Q: What does PBE0-D3(BJ)//ωB97X-D3(BJ) give for gas-phase GeH3(SiH3) fragmenting into GeH2(SiH3) and atomic hydrogen (remark: not checked against measurements)?
A: The dissociation energy at 0 K is 3.34 eV.

Q: What does PBE0-D3(BJ)//ωB97X-D3(BJ) give for InO → In + O (gas phase) (remark: not checked against measurements)?
A: The dissociation energy at 0 K is 3.29 eV.

Q: What does PBE0-D3(BJ)//ωB97X-D3(BJ) give for the gas-phase dissociation BH2(OiPr) → BH2 + OiPr (remark: not checked against measurements)?
A: The dissociation energy at 0 K is 5.88 eV.

Task: estimate the CCSD(T)//ωB97X-D3(BJ) result for the gas-phase dissociation HfF4(NH3) → HfF4 + NH3 (remark: not checked against measurements).
Answer: dissociation energy at 0 K 1.03 eV

Q: What does PBE0-D3(BJ)//ωB97X-D3(BJ) give for gas-phase IrCl2Br fragmenting into IrCl2 and atomic bromine (remark: not checked against measurements)?
A: The dissociation energy at 0 K is 2.13 eV.

Task: estimate the B2GP-PLYP-D3(BJ)//ωB97X-D3(BJ) result for the gas-phase dissociation MoOF → MoO + F (remark: not checked against measurements).
Answer: dissociation energy at 0 K 6.05 eV

Q: What does r2SCAN-D4//ωB97X-D3(BJ) give for the gas-phase dissociation AlMe2Cl → AlMeCl + CH3 (remark: not checked against measurements)?
A: The dissociation energy at 0 K is 3.26 eV.

Task: estimate the PBE0-D3(BJ)//ωB97X-D3(BJ) result for gas-phase S(O)H2 fragmenting into S(O)H and atomic hydrogen (remark: not checked against measurements).
Answer: dissociation energy at 0 K 2.30 eV

Q: What does ωB97M-V//ωB97X-D3(BJ) give for gas-phase VOCl2 fragmenting into VOCl and atomic chlorine (remark: not checked against measurements; unsure, as CCSD(T) disagrees)?
A: The dissociation energy at 0 K is 3.90 eV.

Q: What does PBE0-D3(BJ)//ωB97X-D3(BJ) give for the gas-phase dissociation Me2C=CH2 → CH3C(CH)CH3 + H (parent molecule: isobutene) (remark: not checked against measurements)?
A: The dissociation energy at 0 K is 4.63 eV.

Q: What does PBE0-D3(BJ)//ωB97X-D3(BJ) give for the unimolecular gas-phase decomposition of TaF5(C2H4) to TaF5 + C2H4 (remark: not checked against measurements)?
A: The dissociation energy at 0 K is 0.40 eV.

Q: What does ωB97M-V//ωB97X-D3(BJ) give for the gas-phase dissociation AlH2(SH) → AlH(SH) + H (remark: not checked against measurements)?
A: The dissociation energy at 0 K is 3.61 eV.

Task: estimate the PBE0-D3(BJ)//ωB97X-D3(BJ) result for the gas-phase dissociation PGMEA → CH3OCH2CH(CH3)OCO + CH3 (parent molecule: 1-methoxy-2-propyl acetate) (remark: not checked against measurements).
Answer: dissociation energy at 0 K 3.93 eV

Task: estimate the B2GP-PLYP-D3(BJ)//ωB97X-D3(BJ) result for gas-phase MoBr2(CO) fragmenting into MoBr(CO) and atomic bromine (remark: not checked against measurements).
Answer: dissociation energy at 0 K 3.04 eV

Task: estimate the r2SCAN-D4//ωB97X-D3(BJ) result for the gas-phase dissociation Si(OMe)3(OAc) → Si(OMe)2(OAc) + OCH3 (remark: not checked against measurements).
Answer: dissociation energy at 0 K 4.66 eV

Q: What does r2SCAN-D4//ωB97X-D3(BJ) give for gas-phase MoF5 fragmenting into MoF4 and atomic fluorine (remark: not checked against measurements)?
A: The dissociation energy at 0 K is 4.35 eV.

Task: estimate the PBE0-D3(BJ)//ωB97X-D3(BJ) result for gas-phase C2H5 fragmenting into C2H4 and atomic hydrogen (parent molecule: ethyl radical) (remark: not checked against measurements).
Answer: dissociation energy at 0 K 1.66 eV

Task: estimate the PBE0-D3(BJ)//ωB97X-D3(BJ) result for the gas-phase dissociation Hf(MeCp)2Me(OMe) → Hf(MeCp)2(OMe) + CH3 (remark: not checked against measurements).
Answer: dissociation energy at 0 K 2.69 eV

Q: What does PBE0-D3(BJ)//ωB97X-D3(BJ) give for the gas-phase dissociation InMe(iBu) → InMe + iBu (remark: not checked against measurements)?
A: The dissociation energy at 0 K is 0.96 eV.

Q: What does B2GP-PLYP-D3(BJ)//ωB97X-D3(BJ) give for gas-phase CBr2 fragmenting into CBr and atomic bromine (remark: not checked against measurements)?
A: The dissociation energy at 0 K is 2.63 eV.

Q: What does r2SCAN-D4//ωB97X-D3(BJ) give for the unimolecular gas-phase decomposition of WCl5(SH) to WCl5 + SH (remark: not checked against measurements)?
A: The dissociation energy at 0 K is 1.60 eV.

Task: estimate the B2GP-PLYP-D3(BJ)//ωB97X-D3(BJ) result for the unimolecular gas-phase decomposition of InH2(NH3) to InH2 + NH3 (remark: not checked against measurements).
Answer: dissociation energy at 0 K 0.58 eV

Q: What does CCSD(T)//ωB97X-D3(BJ) give for the unimolecular gas-phase decomposition of BCl2(NSi2H6) to BCl2 + NSi2H6 (remark: not checked against measurements)?
A: The dissociation energy at 0 K is 5.88 eV.

Task: estimate the ωB97M-V//ωB97X-D3(BJ) result for the gas-phase dissociation SiH2Br2 → SiH2Br + Br (remark: not checked against measurements).
Answer: dissociation energy at 0 K 3.91 eV

Task: estimate the ωB97M-V//ωB97X-D3(BJ) result for the gas-phase dissociation C5Me5 → C9H12 (SMILES CC1=C(C)C(C)=C(C)[C]1) + CH3 (parent molecule: pentamethylcyclopentadienyl radical) (remark: not checked against measurements).
Answer: dissociation energy at 0 K 4.54 eV

Task: estimate the B2GP-PLYP-D3(BJ)//ωB97X-D3(BJ) result for the gas-phase dissociation Ru(allyl)2(cod) → Ru(allyl)(cod) + allyl (cod: 1,5-cyclooctadiene) (remark: not checked against measurements).
Answer: dissociation energy at 0 K 2.86 eV

Q: What does B2GP-PLYP-D3(BJ)//ωB97X-D3(BJ) give for gas-phase SiH3(NH2) fragmenting into SiH2(NH2) and atomic hydrogen (remark: not checked against measurements)?
A: The dissociation energy at 0 K is 3.76 eV.

Q: What does B2GP-PLYP-D3(BJ)//ωB97X-D3(BJ) give for the gas-phase dissociation Me2O → CH2OMe + H (parent molecule: dimethyl ether) (remark: not checked against measurements)?
A: The dissociation energy at 0 K is 3.98 eV.

Q: What does B2GP-PLYP-D3(BJ)//ωB97X-D3(BJ) give for the gas-phase dissociation P(NMe2) → P + NMe2 (remark: not checked against measurements)?
A: The dissociation energy at 0 K is 2.78 eV.

Q: What does B2GP-PLYP-D3(BJ)//ωB97X-D3(BJ) give for the gas-phase dissociation Cu(acac)(CNMe) → Cu(CNMe) + acac (CNMe: methyl isocyanide, acac: acetylacetonato) (remark: not checked against measurements)?
A: The dissociation energy at 0 K is 4.67 eV.

Task: estimate the r2SCAN-D4//ωB97X-D3(BJ) result for gas-phase InH3(CO) fragmenting into InH2(CO) and atomic hydrogen (remark: not checked against measurements).
Answer: dissociation energy at 0 K 2.93 eV

Task: estimate the B2GP-PLYP-D3(BJ)//ωB97X-D3(BJ) result for the gas-phase dissociation WCp → W + Cp (remark: not checked against measurements; a ground state's spin is unsure; a structure keeps a stray imaginary mode).
Answer: dissociation energy at 0 K 3.79 eV